Neutral interstitial H (H_i) in rhombohedral SnSi11 (space group #146) (simulation box of 24 atoms) was studied in LDA, where its maximum atomic displacement in the host lattice equals 0.402 Å. A neutral H interstitial in Ni (space group Fm-3m) (27-atom cell) was studied in LDA, where its maximum atomic displacement in the host lattice equals 0.035 Å. Within PBE, neutral interstitial H (H_i) in L12 MnPt3 (space group #221) (simulation box of 32 atoms) is found to have a maximum atomic displacement in the host lattice of 0.074 Å. A neutral O interstitial in B6P (space group R-3m) (28-atom cell) was studied in PBE, where its maximum atomic displacement in the host lattice equals 0.421 Å.